HSE run on Mo2WRh5 (space group Amm2, #38) finished: density of states N(E) averaged over approximately E_F ± 0.4 eV = 0.542 states/eV per atom, highest zone-center phonon frequency of the computed cell = 256.0 cm^-1, ΔE_mix vs. Amm2 Mo3Rh5 and Amm2 W3Rh5 = -9.220 meV atom⁻¹
PBEsol+D3(BJ) run on InSnSb (space group P3m1, #156) finished: density of states N(E) averaged over approximately E_F ± 0.4 eV = 0.370 states/eV per atom
optB86b-vdW run on CuPb2As3 (space group Cc) finished: density of states N(E) averaged over approximately E_F ± 0.4 eV = 0.267 states/eV per atom
GGA-PBEsol run on Li3CaRu2Ga6 (space group R3m, #160) finished: density of states N(E) averaged over approximately E_F ± 0.4 eV = 0.425 states/eV per atom, arithmetic mean of the Voigt and Reuss shear moduli = 49.60 GPa, E_VRH = 124.7 GPa, highest zone-center phonon frequency of the computed cell = 400.1 cm^-1, ΔE_mix vs. R-3m Ca2RuGa3 and R-3m Li2RuGa3 = 2.871 meV atom⁻¹, Hill-averaged Poisson ratio = 0.257
r²SCAN run on Ca2CdCuGa6 (space group C222, #21) finished: density of states N(E) averaged over approximately E_F ± 0.4 eV = 0.260 states/eV per atom, highest zone-center phonon frequency of the computed cell = 247.2 cm^-1, ΔE_mix vs. I-4m2 CaCdGa3 and I-4m2 CaCuGa3 = -7.394 meV atom⁻¹
optPBE-vdW run on LaPt2Ag2 (space group Fmmm, #69) finished: density of states N(E) averaged over approximately E_F ± 0.4 eV = 0.386 states/eV per atom, highest zone-center phonon frequency of the computed cell = 179.2 cm^-1
LDA run on Nb6CN5 (space group P-31m, #162) finished: density of states N(E) averaged over approximately E_F ± 0.4 eV = 0.283 states/eV per atom
TM run on TaNbCo6Al4 (space group I4/mmm, #139) finished: density of states N(E) averaged over approximately E_F ± 0.4 eV = 0.545 states/eV per atom, ΔE_mix vs. P4/mmm NbCo3Al2 and P4/mmm TaCo3Al2 = -0.017 meV atom⁻¹
r²SCAN run on Ti3Nb3W2Al4 (space group I4/mmm) finished: density of states N(E) averaged over approximately E_F ± 0.4 eV = 0.676 states/eV per atom, highest zone-center phonon frequency of the computed cell = 342.4 cm^-1, ΔE_mix vs. P4/mmm Ti3WAl2 and P4/mmm Nb3WAl2 = -8.499 meV atom⁻¹
r²SCAN run on MgAl (space group Pmmm, #47) finished: density of states N(E) averaged over approximately E_F ± 0.4 eV = 0.388 states/eV per atom, ħω_p (directional average) = 9.500 eV, (ρλ)_avg over directions = 7.391 10⁻¹⁶ Ω m²
optB88-vdW run on SnMoS2Se2 (space group P3m1, #156) finished: density of states N(E) averaged over approximately E_F ± 0.4 eV = 0.413 states/eV per atom
r²SCAN run on In4Co4BiSb3 (space group P-43m), +1% uniaxial strain along [110] finished: density of states N(E) averaged over approximately E_F ± 0.4 eV = 0.749 states/eV per atom, strain energy per atom = 0.613 meV atom⁻¹, uniaxial stress (tension positive) = 0.995 GPa